Task: estimate the HSE06-D3(BJ)//r²SCAN+rVV10 result for the reaction O-H* + HfCp(NMe2)3 → O-Hf(C5H5)(NMe2)2* + HNMe2 (HfCp(NMe2)3 = (cyclopentadienyl)tris(dimethylamido)hafnium) at a full inhibitor layer of (dimethylamino)trimethylsilane (bound by SiMe3(NMe2) + H* → SiC3H9* + C2H7N; 2.8 per nm²), less one molecule per cell, on amorphous SiO₂ surface bearing 4.1 OH groups per nm² (1.45 nm² periodic slab model) (remark: not checked against measurements; one patch of a glass that a learned potential made; the slab has a lower form).
Answer: E_TS relative to the separated reactants -0.58 eV, transition-state energy relative to the adsorbed state 0.25 eV, ΔE_TS = E_TS(with inhibitor) − E_TS(without inhibitor), best site on each surface 1.09 eV, reaction energy to the adsorbed products, relative to the separated reactants -1.00 eV and ΔE_rxn (separated reactants → separated products) -1.08 eV

Task: estimate the optB88-vdW//r²SCAN+rVV10 result for the reaction Ru(tmm)(CO)3 → C7H5O3Ru* + H* (by C-H scission; Ru(tmm)(CO)3 = tricarbonyl(trimethylenemethane)ruthenium) at a full inhibitor layer of acetylacetone (enol) (bound by Hacac → C5H7O2* + ½ H2; 3.3 per nm²) on Mo (110), bare (1.54 nm² periodic slab model) (remark: not checked against measurements).
Answer: E_TS relative to the separated reactants 2.61 eV, transition-state energy relative to the adsorbed state 3.26 eV, ΔE_TS = E_TS(with inhibitor) − E_TS(without inhibitor), best site on each surface 6.89 eV and reaction energy to the adsorbed products, relative to the separated reactants 1.74 eV

Q: What does optB88-vdW//r²SCAN+rVV10 give for the reaction [C2H3O2]* + Mo(MeCp)(CO)2(NO) → [C2H3O2]Mo(MeCp)(CO)(NO)* + CO (Mo(MeCp)(CO)2(NO) = dicarbonyl(methylcyclopentadienyl)(nitrosyl)molybdenum) at a full inhibitor layer of acetic acid (bound by AcOH → C2H3O2* + ½ H2; 7.4 per nm²) on W (110), bare (1.48 nm² periodic slab model) (remark: not checked against measurements; an unconfirmed saddle)?
A: The E_TS relative to the separated reactants is 1.07 eV and the transition-state energy relative to the adsorbed state is 1.71 eV.

Q: What does rev-vdW-DF2//r²SCAN+rVV10 give for the reaction WF6 → WF5* + F* at a full inhibitor layer of acetic acid (bound by AcOH + NH2* → C2H3O2* + NH3; 4.3 per nm²), less one molecule per cell, on NH₂/NH-terminated amorphous Si₃N₄ (4.3 NH₂/nm², 4.3 NH/nm²) (1.16 nm² periodic slab model) (remark: not checked against measurements; its edge-sharing tetrahedra may be unusually reactive; one patch of a glass that a learned potential made; the slab has a lower form)?
A: The E_TS relative to the separated reactants is 0.12 eV, the transition-state energy relative to the adsorbed state is 0.60 eV, the ΔE_TS = E_TS(with inhibitor) − E_TS(without inhibitor), best site on each surface is 0.44 eV and the reaction energy to the adsorbed products, relative to the separated reactants is -0.80 eV.

Task: estimate the optB88-vdW//r²SCAN+rVV10 result for the reaction Hf(NEtMe)4 → Hf(NEtMe)3* + NEtMe* (Hf(NEtMe)4 = tetrakis(ethylmethylamido)hafnium) at a full inhibitor layer of bis(dimethylamino)dimethylsilane (bound by SiMe2(NMe2)2 → SiC6H17N2* + ½ H2; 1.9 per nm²) on Ru (0001), bare (1.57 nm² periodic slab model) (remark: not checked against measurements; an unconfirmed saddle; the inhibitors move aside, over an unknown barrier).
Answer: E_TS relative to the separated reactants 2.22 eV, transition-state energy relative to the adsorbed state 3.27 eV and ΔE_TS = E_TS(with inhibitor) − E_TS(without inhibitor), best site on each surface 4.53 eV

Task: estimate the HSE06-D3(BJ)//r²SCAN+rVV10 result for the reaction O-H* + HfCl4 → O-HfCl3* + HCl at a full inhibitor layer of 2,2,6,6-tetramethyl-3,5-heptanedione (enol) (bound by Hthd + OH* → C11H19O2* + H2O; 1.7 per nm²), less one molecule per cell, on amorphous HfO₂ surface bearing 6.7 OH groups per nm² (1.19 nm² periodic slab model) (remark: not checked against measurements; an unconfirmed saddle; one patch of a glass that a learned potential made).
Answer: E_TS relative to the separated reactants -2.17 eV, transition-state energy relative to the adsorbed state 0.84 eV and ΔE_TS = E_TS(with inhibitor) − E_TS(without inhibitor), best site on each surface -0.41 eV

Task: estimate the rev-vdW-DF2//r²SCAN+rVV10 result for the reaction HfI4 → HfI3* + I* at a full inhibitor layer of pyridine (bound by pyridine → C5H4N* + ½ H2; 4.7 per nm²) on Cu (111), bare (1.48 nm² periodic slab model) (remark: not checked against measurements; the inhibitors move aside, over an unknown barrier).
Answer: E_TS relative to the separated reactants 0.59 eV, transition-state energy relative to the adsorbed state 1.16 eV, ΔE_TS = E_TS(with inhibitor) − E_TS(without inhibitor), best site on each surface 2.56 eV and reaction energy to the adsorbed products, relative to the separated reactants 0.44 eV

Q: What does HSE06-D3(BJ)//r²SCAN+rVV10 give for the reaction [C6H6N]* + Ru(EtCp)2 → EtCp* + [C6H6N]Ru(EtCp) (Ru(EtCp)2 = bis(ethylcyclopentadienyl)ruthenium) at a full inhibitor layer of aniline (bound by aniline + OH* → C6H6N* + H2O; 4.5 per nm²) on amorphous Al₂O₃ surface bearing 7.2 OH groups per nm² (1.11 nm² periodic slab model) (remark: not checked against measurements; a surface atom is drawn up, over an unknown barrier; an inhibitor lifts off the surface, over an unknown barrier; from a constrained structure, not a true saddle; one patch of a glass that a learned potential made; the slab has a lower form)?
A: The E_TS relative to the separated reactants is 5.51 eV and the transition-state energy relative to the adsorbed state is 6.24 eV.

Task: estimate the rev-vdW-DF2//r²SCAN+rVV10 result for the reaction Ru(EtCp)2 → C14H17Ru* + H* (by C-H scission, on the surface's metal atoms; Ru(EtCp)2 = bis(ethylcyclopentadienyl)ruthenium) at a full inhibitor layer of methanethiol (bound by MeSH → CH3S* + ½ H2; 6.2 per nm²), less one molecule per cell, on TiN(100) (clean surface) (1.78 nm² periodic slab model) (remark: not checked against measurements; a higher saddle may lie on the way).
Answer: E_TS relative to the separated reactants 2.14 eV, transition-state energy relative to the adsorbed state 2.74 eV and ΔE_TS = E_TS(with inhibitor) − E_TS(without inhibitor), best site on each surface 1.66 eV